compound  case  theory  distance of the vanadium atom from its nominal lattice position [Å]
zincblende carborundum  vanadium on the silicon site, charge +1  r²SCAN  0.00